compound & symmetry & system & functional & mean electron effective mass [m_e] \\
\hline
CaB2Se4 & Cccm & - & PBEsol & 0.49 \\
ordered KTa₀.₂₅Nb₀.₇₅N₂ & No. 81 & - & LAK & 1.01 \\
ordered Ge₁.₅Si₁.₅N₄ & No. 5 & - & TASK & 0.42 \\
ScSbGa₂O₆ & No. 146 & - & r2SCAN & 0.90 \\
In₂Ge₂O₇ & No. 12 & at a pressure of 9 GPa & PBEsol & 0.26 \\
BiPTe₃ & No. 160 & - & r2SCAN+rVV10 & 0.14 \\
CO₂-III & - & at a pressure of 2 GPa & HSE06+D3 & 0.71 \\
C4H6N2S3 & P21/c & - & r2SCAN+D4 & 2.99 \\